Computed values

With B2GP-PLYP-D3(BJ)//ωB97X-D3(BJ), we obtain for the reaction RhH(OAc)2(g) + e⁻ → Rh(OAc)2⁻(g) + H(g) (remark: not checked against measurements) a thermodynamic threshold (T = 0 K) of 0.83 eV.